With MACE-MPA-0 (machine-learned potential), we obtain for In$_{5}$N$_{2}$P$_{3}$ [R3m] an average volume per atom of 21.9 Å^3/atom.